the aqueous cleavage of the Sc-N bond of ScF2(H2O)-NHSc(OH)2(H2O) (a cluster model of ScN) by H2O2 (keeping its O-O bond), 3 further explicit waters, etchant at 1 mol/L, a path on which the metal first binds the new group by ωB97M-V/C-PCM//B3LYP-D4 (remark: this method missed its lab check; the metal has fewer neighbors than in many solids, so may react far more easily than its film; the metal may hold too few waters; ωB97M-V's barriers on metals are below measured ones; forms with a further bridge, which can be much lower, were left out) → ΔG‡ at 25 °C (maximum rise in G from the reactants or any prior minimum) 52.3 kJ mol⁻¹, base-10 logarithm of the per-bond Eyring rate in s⁻¹ at 25 °C and an etchant concentration of 1 mol L⁻¹ 3.6
the aqueous cleavage of the Si-O bond of Si(OSiH3)F2-OSiH3 (a cluster model of SiO2) by water, 4 further explicit waters, in pure water, associative path by r2SCAN-D4/SMD//B3LYP-D4 (remark: this method missed its lab check) → ΔG‡ at 25 °C (maximum rise in G from the reactants or any prior minimum) 42.5 kJ mol⁻¹, lg(k/s⁻¹) per bond from Eyring theory in pure H2O at 25 °C 5.3
the aqueous cleavage of the B-N bond of B(NH2)2-NHB(NH2)2 (a cluster model of boron nitride) by water (helped by H3PO4), 3 further explicit waters, etchant at 1 mol/L, an alternative to the lowest path found, associative path by PBE0-D3(BJ)/SMD//B3LYP-D4 (remark: this method missed its lab check) → ΔG‡ at 25 °C (maximum rise in G from the reactants or any prior minimum) 63.6 kJ mol⁻¹
aqueous reaction of water with the InN model cluster In(OH)F(H₂O)-NHIn(OH)₂(H₂O) that breaks the In–N bond, pure-water hydrolysis, 3 explicit water molecules added by LC-ωPBE-D3(BJ)/SMD//B3LYP-D4 (remark: this method missed its lab check; the metal has fewer neighbors than in many solids, so may react far more easily than its film; the metal may hold too few waters; ωB97M-V's barriers on metals are below measured ones; forms with a further bridge, which can be much lower, were left out) → ΔG‡ at 25 °C (maximum rise in G from the reactants or any prior minimum) 63.9 kJ mol⁻¹, lg(k/s⁻¹) per bond from Eyring theory in pure H2O at 25 °C 1.6
OH⁻ attack on an In(OH)₂(H₂O)-PH₂ cluster representing InP with In–P bond rupture in aqueous medium, 1 further explicit water, etchant at 1 mol/L, an alternative to the lowest path found, hydrolysis by DLPNO-CCSD(T)/CBS//B3LYP-D4 plus ωB97M-V/SMD solvation (remark: this method missed its lab check; the vibrations don't confirm a saddle; the metal has fewer neighbors than in many solids, so may react far more easily than its film; the metal may hold too few waters; with so few waters the barrier may be far off; ωB97M-V's barriers on metals are below measured ones) → ΔG‡ at 25 °C (maximum rise in G from the reactants or any prior minimum) 126.0 kJ mol⁻¹
the aqueous cleavage of the Ge-Ge bond of GeH-Ge at a corner of a ten-atom cage cut from germanium and capped with H, as on a (111) face (a cluster model of germanium) by OH⁻, 3 further explicit waters, etchant at 1 mol/L, direct path with no adduct by ωB97M-V/C-PCM//B3LYP-D4 (remark: this method missed its lab check; ωB97M-V's barriers for Ge and SiGe are far above those from measured etch rates) → ΔG‡ at 25 °C (maximum rise in G from the reactants or any prior minimum) 112.3 kJ mol⁻¹, base-10 logarithm of the per-bond Eyring rate in s⁻¹ at 25 °C and an etchant concentration of 1 mol L⁻¹ -6.9
the aqueous cleavage of the Si-Cl bond of Si(SiH3)3-Cl (a cluster model of silicon after a halogen's etch) by HF, 2 further explicit waters, etchant at 1 mol/L, associative path by r2SCAN-D4/SMD//B3LYP-D4 (remark: this method missed its lab check) → ΔG‡ at 25 °C (maximum rise in G from the reactants or any prior minimum) 59.4 kJ mol⁻¹, base-10 logarithm of the per-bond Eyring rate in s⁻¹ at 25 °C and an etchant concentration of 1 mol L⁻¹ 2.4
HF₂⁻ attack on a TaO(OH)₂-OTaO(OH)₂ cluster representing Ta₂O₅ with Ta–O bond rupture in aqueous medium, 2 additional explicit water molecules, 1 M etchant, alternative to the lowest pathway found, incoming group binds to the metal first by ωB97M-V/SMD//B3LYP-D4 (remark: this method missed its lab check; the vibrations don't confirm a saddle; the metal has fewer neighbors than in many solids, so may react far more easily than its film; the metal may hold too few waters; ωB97M-V's barriers on metals are below measured ones; forms with a further bridge, which can be much lower, were left out) → ΔG‡ at 25 °C (maximum rise in G from the reactants or any prior minimum) 72.0 kJ mol⁻¹
the aqueous oxidation of the Ga-P bond of Ga(OH)2(H2O)-PH2 (a cluster model of GaP) by H2O2, 1 further explicit water, etchant at 1 mol/L, multistep oxidation by PBE0-D3(BJ)/SMD//B3LYP-D4 (remark: this method missed its lab check; B3LYP-D4 and ωB97M-V disagree, so the saddle may be misplaced; the metal has fewer neighbors than in many solids, so may react far more easily than its film; the metal may hold too few waters; ωB97M-V's barriers on metals are below measured ones) → ΔG‡ at 25 °C (maximum rise in G from the reactants or any prior minimum) 86.8 kJ mol⁻¹, base-10 logarithm of the per-bond Eyring rate in s⁻¹ at 25 °C and an etchant concentration of 1 mol L⁻¹ -2.4
the aqueous cleavage of the Si-N bond of Si(NH2)3-N(SiH3)2 (a cluster model of silicon nitride) by H2O2 (keeping its O-O bond), 3 further explicit waters, etchant at 1 mol/L, associative path by LC-ωPBE-D3(BJ)/SMD//B3LYP-D4 (remark: this method missed its lab check; probably overstates the barrier, as another protonated group would leave first; rough, as its top isn't a saddle; ωB97M-V's Si-N barriers are far below those from measured etch rates) → activation free energy at 25 °C (largest rise from the reactants or any earlier minimum, on or off the pathway) 84.6 kJ mol⁻¹, base-10 logarithm of the per-bond Eyring rate in s⁻¹ at 25 °C and an etchant concentration of 1 mol L⁻¹ -2.0
aqueous oxidation of the Si-H bond of Si(OSiH3)(SiH3)2-H (a cluster model of silicon's native oxide) by peracetic acid with HF, alternative pathway (not the lowest found), one-step oxidation, +3 explicit H2O, 1 M etchant preassociated by r2SCAN-D4/SMD//B3LYP-D4 (remark: this method missed its lab check) → ΔG‡ at 25 °C (maximum rise in G from the reactants or any prior minimum) 79.5 kJ mol⁻¹
oxidation of the Ge–Te bond in the GeTe cluster model GeH₂(OH)-TeGeH₃ by H₂O₂ in aqueous solution, 3 further explicit waters, etchant at 1 mol/L, a second alternative to the lowest path found, multistep oxidation by ωB97M-V/SMD//B3LYP-D4 (remark: this method missed its lab check) → ΔG‡ at 25 °C (maximum rise in G from the reactants or any prior minimum) 126.2 kJ mol⁻¹
reaction of the SiGe model cluster GeH₂(OH)-SiH₃ with OH⁻ and N(CH₃)₄⁺ in water that breaks the Ge–Si bond, 3 additional explicit water molecules, 1 M preassociated etchant, direct pathway without an adduct, not the lowest pathway found by ωB97M-V/C-PCM//B3LYP-D4 (remark: this method missed its lab check; ωB97M-V's barriers for Ge and SiGe are far above those from measured etch rates) → ΔG‡ at 25 °C (maximum rise in G from the reactants or any prior minimum) 75.8 kJ mol⁻¹
the aqueous cleavage of the Ge-Si bond of Ge(OH)3-SiH3 (a cluster model of SiGe) by acid hydrolysis with H3O⁺, 3 further explicit waters, etchant at 1 mol/L, an alternative to the lowest path found, direct path with no adduct by ωB97M-V/C-PCM//B3LYP-D4 (remark: this method missed its lab check; probably too high, as the hydronium must stay beside the bond; ωB97M-V's barriers for Ge and SiGe are far above those from measured etch rates) → ΔG‡ at 25 °C (maximum rise in G from the reactants or any prior minimum) 235.1 kJ mol⁻¹
the aqueous cleavage of the Si-N bond of SiF3-NHSiH3 (a cluster model of silicon nitride) by water, 1 further explicit water, in pure water, associative path by DLPNO-CCSD(T)/CBS//B3LYP-D4 plus ωB97M-V/SMD solvation (remark: this method missed its lab check; ωB97M-V's Si-N barriers are far below those from measured etch rates) → ΔG‡ at 25 °C (maximum rise in G from the reactants or any prior minimum) 69.8 kJ mol⁻¹, lg(k/s⁻¹) per bond from Eyring theory in pure H2O at 25 °C 0.6
H₃O⁺-promoted hydrolysis of the Si–N bond of the Si3N4 model cluster Si(OH)₃-NHSiH₃ in water, 2 additional explicit water molecules, 1 M etchant, associative mechanism by LC-ωPBE-D3(BJ)/SMD//B3LYP-D4 (remark: this method missed its lab check; ωB97M-V's Si-N barriers are far below those from measured etch rates) → ΔG‡ at 25 °C (maximum rise in G from the reactants or any prior minimum) 38.0 kJ mol⁻¹, base-10 logarithm of the per-bond Eyring rate in s⁻¹ at 25 °C and an etchant concentration of 1 mol L⁻¹ 6.1
breaking of the Y-O bond in a cluster model of Y₂O₃, YF₂(H₂O)-OY(OH)₂(H₂O), by HF with H₃O⁺ participation in the aqueous phase, route starting with metal binding of the new group, in 1 M pre-associated etchant with 3 extra explicit solvent waters by r2SCAN-D4/SMD//B3LYP-D4 (remark: this method missed its lab check; the metal has fewer neighbors than in many solids, so may react far more easily than its film; the metal may hold too few waters; ωB97M-V's barriers on metals are below measured ones; forms with a further bridge, which can be much lower, were left out) → ΔG‡ at 25 °C (maximum rise in G from the reactants or any prior minimum) 44.1 kJ mol⁻¹, per-bond log10 TST rate (rate in s⁻¹) for 1 M preassociated etchant at T = 25 °C 5.1
the aqueous cleavage of the Si-N bond of Si(OH)3-NH2 (a cluster model of silicon nitride) by OH⁻, 6 further explicit waters, etchant at 1 mol/L, associative path by ωB97M-V/C-PCM//B3LYP-D4 (remark: this method missed its lab check; ωB97M-V's Si-N barriers are far below those from measured etch rates) → ΔG‡ at 25 °C (maximum rise in G from the reactants or any prior minimum) 56.5 kJ mol⁻¹, base-10 logarithm of the per-bond Eyring rate in s⁻¹ at 25 °C and an etchant concentration of 1 mol L⁻¹ 2.9
Si–O bond cleavage in SiF₃-OSi(OH)₃ (a cluster model of SiO₂) by F⁻ in aqueous solution, 2 additional explicit water molecules, 1 M etchant, associative mechanism by ωB97M-V/SMD//B3LYP-D4 (remark: this method missed its lab check) → ΔG‡ at 25 °C (maximum rise in G from the reactants or any prior minimum) 46.2 kJ mol⁻¹, base-10 logarithm of the per-bond Eyring rate in s⁻¹ at 25 °C and an etchant concentration of 1 mol L⁻¹ 4.7
wet chemical oxidation of the Si-Si bond in silicon (cluster model Si(SiH₃)F₂-SiH₃) by aqueous HO₂⁻, 6 extra explicit H2O, [etchant] = 1 M, multistep oxidation pathway by ωB97M-V/C-PCM//B3LYP-D4 (remark: this method missed its lab check; another of the molecules may react from a side branch more easily) → ΔG‡ at 25 °C (maximum rise in G from the reactants or any prior minimum) 31.6 kJ mol⁻¹, base-10 logarithm of the per-bond Eyring rate in s⁻¹ at 25 °C and an etchant concentration of 1 mol L⁻¹ 7.3
the aqueous cleavage of the Si-O bond of SiF3-OAl(OH)2(H2O) (a cluster model of a silicate of Al) by F⁻, 3 further explicit waters, etchant at 1 mol/L, an alternative to the lowest path found, associative path by PBE0-D3(BJ)/SMD//B3LYP-D4 (remark: this method missed its lab check; the metal has fewer neighbors than in many solids, so may react far more easily than its film; the metal may hold too few waters; forms with a further bridge, which can be much lower, were left out) → ΔG‡ at 25 °C (maximum rise in G from the reactants or any prior minimum) 41.4 kJ mol⁻¹
the aqueous cleavage of the Sc-O bond of ScCl2(H2O)-OSc(OH)2(H2O) (a cluster model of Sc2O3) by HF2⁻, 3 further explicit waters, etchant at 1 mol/L, an alternative to the lowest path found, a path on which the metal first binds the new group by PBE0-D3(BJ)/SMD//B3LYP-D4 (remark: this method missed its lab check; the metal has fewer neighbors than in many solids, so may react far more easily than its film; the metal may hold too few waters; ωB97M-V's barriers on metals are below measured ones; forms with a further bridge, which can be much lower, were left out) → ΔG‡ at 25 °C (maximum rise in G from the reactants or any prior minimum) 46.3 kJ mol⁻¹
H₂F₃⁻-induced splitting of the Si–N bond of the water-solvated silicon nitride cluster Si(NH₂)₂(OH)-NH₂, 3 additional explicit water molecules, 1 M etchant, associative mechanism by r2SCAN-D4/SMD//B3LYP-D4 (remark: this method missed its lab check; ωB97M-V's Si-N barriers are far below those from measured etch rates) → activation free energy at 25 °C (largest rise from the reactants or any earlier minimum, on or off the pathway) 30.2 kJ mol⁻¹, base-10 logarithm of the per-bond Eyring rate in s⁻¹ at 25 °C and an etchant concentration of 1 mol L⁻¹ 7.5
the aqueous cleavage of the Si-Si bond of SiF3-SiH2F (a cluster model of silicon) by HF, 3 further explicit waters, etchant at 1 mol/L, an alternative to the lowest path found, associative path by PBE0-D3(BJ)/SMD//B3LYP-D4 (remark: this method missed its lab check) → ΔG‡ at 25 °C (maximum rise in G from the reactants or any prior minimum) 112.3 kJ mol⁻¹